According to optB88-vdW, K₂VCl₃F (Immm) (collinear AFM, moments changing sign from one (110) plane to the next) has a largest atomic spin magnetic moment of 2.650 μB and a total energy referenced to the ferromagnetically initialised calculation of -65.56 meV per V atom.
According to GFN1-xTB (tight binding), NbMo₃S₇Se (Cm) has an average DOS within approximately ±0.4 eV of the Fermi level of 0.405 states/eV per atom.
According to rev-vdW-DF2, PuBr3-type neodymium bromide has a largest atomic spin magnetic moment of 2.906 μB.
At the DFT-r2SCAN level, Ga₅N₂P₂Sb (R3m) shows a ΔEf of -0.14 eV atom⁻¹.
At the r2SCAN+rVV10 level, Co₃GeO₄ (I-42m) shows an average volume per atom of 11.4 Å3/atom.
At the DFT-r2SCAN level, Mo₄NiGaS₈ (F-43m) shows an average DOS within approximately ±0.4 eV of the Fermi level of 0.455 states/eV per atom, a Voigt–Reuss–Hill shear modulus of 42.58 GPa, an E_VRH of 115.4 GPa, a C11 of 177.1 GPa, a C12 of 110.1 GPa and a C44 of 49.97 GPa.
At the DFT-r2SCAN level, Rb₂CdGeSe₄ (C2) shows a ΔEf of -0.90 eV atom⁻¹.
At the DFT-r2SCAN level, TiTa₂Mo₅ (I4/mmm) (+1.6% [110] uniaxial strain) shows an average lateral strain of -0.584 %.